* Se2S7 (P1), As substituting for Se (site 2 of 2), 25% As: PBE+D3(BJ) lattice constant a 6.258 Å, lattice constant b 6.242 Å, lattice constant c 6.223 Å, mean distance from the doped site to its 2 nearest neighbours 2.285 Å, change in volume per atom 0.406 %
* Mg2GeSiO6 (R3), Sn substituting for Mg (site 2 of 2), 1 in 8: LDA (remark: doubtful) substitution energy 6.35 eV
* ScGa (Pm$\bar{3}$m, cubic), (110)-oriented surface, slab thickness = 14.2 Å: r2SCAN work function 3.87 eV
* β-Nb2N (P-31m), neutral O interstitial, 27-atom cell: PBEsol largest shift of a host atom 0.062 Å